the gas-phase reaction AlMe2(SMe) → AlMe2 + SMe | ωB97M-V//PBE0-D3(BJ) (remark: not checked against measurements) | ΔH_diss(298 K) of the bond: 389.6 kJ mol⁻¹ | reaction free energy at 298 K and 1 bar: 347 kJ mol⁻¹ | reaction free energy at 500 K and 1 bar: 315 kJ mol⁻¹ | reaction free energy at 700 K and 1 bar: 284 kJ mol⁻¹
gas-phase reaction GeEt3 → GeEt2 + Et | r²SCAN-D4//PBE0-D3(BJ) | ΔH_diss(298 K) of the bond: 188.2 kJ mol⁻¹